First-principles data

Compound	Space group	System	Functional	Remark	Result
fcc Al	-	-2.4% biaxial strain in the (110) plane	r2SCAN	doubtful: it includes the strain energy of another functional's geometry	energy relative to the unstrained cell 5.409 meV/atom
SnCs4S4	P-43m	+1.2% biaxial strain in the (001) plane	PET-OMat-S (machine-learned potential)	-	energy relative to the unstrained cell 0.639 meV/atom; mean in-plane stress, positive in tension 0.201 GPa
α-quartz SiO2	-	+1% biaxial strain in the (0001) plane	non-SCC DFTB (tight binding)	-	energy relative to the unstrained cell 0.567 meV/atom; mean in-plane stress, positive in tension 0.731 GPa
rock salt MgSe	-	+2.4% biaxial strain in the (111) plane	PBEsol	-	energy relative to the unstrained cell 9.332 meV/atom; mean in-plane stress, positive in tension 3.022 GPa
GaSe	I4/mcm	+2.4% uniaxial strain along [110], other dimensions held	PBEsol	-	energy relative to the unstrained cell 1.765 meV/atom; uniaxial stress, positive in tension 1.244 GPa
NiSrBaAsO6	F-43m	+3% uniaxial strain along [001], other dimensions held	PET-MAD-S 1.6 (machine-learned potential)	-	energy relative to the unstrained cell 4.533 meV/atom; uniaxial stress, positive in tension 3.153 GPa
Ga2CaS4	Cccm	-0.75% uniaxial strain along [100]	PBEsol	-	energy relative to the unstrained cell 0.498 meV/atom; uniaxial stress, positive in tension -0.908 GPa
SnSi5Ge6	P3m1	+1.5% biaxial strain in the (0001) plane	r2SCAN	-	energy relative to the unstrained cell 5.905 meV/atom; mean in-plane stress, positive in tension 2.758 GPa
SnPbSSe	Pmm2	+3.6% shear strain between [100] and [010]	PBE	-	energy relative to the unstrained cell 1.863 meV/atom; shear stress 0.596 GPa
ordered Ge0.625Si0.375	P3m1	+1.6% uniaxial strain along [1-100], other dimensions held	SevenNet-0 (machine-learned potential)	-	energy relative to the unstrained cell 1.811 meV/atom; uniaxial stress, positive in tension 1.604 GPa
ordered W0.4Mo0.6N	P-6m2	+2.4% uniaxial strain along [0001]	MACE-MPA-0 (machine-learned potential)	-	energy relative to the unstrained cell 13.73 meV/atom; uniaxial stress, positive in tension 18.42 GPa
AlInGa6Sb8	F-43m	+3% biaxial strain in the (110) plane	PBE	-	energy relative to the unstrained cell 15.10 meV/atom; mean in-plane stress, positive in tension 2.548 GPa
NiGe2	Cmce	+2% biaxial strain in the (001) plane	r2SCAN	doubtful	energy relative to the unstrained cell 8.256 meV/atom
ordered Hg0.5Zn0.5Se	R3m	+2.4% biaxial strain in the (11-20) plane, other dimensions held	PBE	-	energy relative to the unstrained cell 9.463 meV/atom; mean in-plane stress, positive in tension 2.464 GPa
Mo2WSi6	C222	+2% biaxial strain in the (010) plane	rSCAN	-	energy relative to the unstrained cell 16.64 meV/atom; mean in-plane stress, positive in tension 9.750 GPa
GeSiO4	P321	+2% uniaxial strain along [0001]	rigid-ion Morse (force field)	-	energy relative to the unstrained cell 3.858 meV/atom; uniaxial stress, positive in tension 3.438 GPa